Calculated properties

harmonic transition-state theory on optB88-vdW//rev-vdW-DF2 gives the reaction Ru(PhEt)(chd)* + O* → Ru(chd)* + cyclo[C(CH2CH3)CH(O)CHCHCHCH]* on Ru(10-15) (PhEt: ethylbenzene, chd: 1,3-cyclohexadiene) (remark: the same calculation in rev-vdW-DF2 missed its lab check on barriers; a bond is so stretched that an adsorbate may be little more than its pieces; the saddle is only one stage's, and another may be higher; the barrier may be far too high, as the path may not begin at the reactant's lowest pose; the path may not begin at the reactant's pose; DFT didn't follow the whole path) a 200 °C forward rate constant per site at unit coverages, log10(k/s⁻¹) of -13.9, a 300 °C forward rate constant per site at unit coverages, log10(k/s⁻¹) of -9.2 and a 400 °C forward rate constant per site at unit coverages, log10(k/s⁻¹) of -5.9.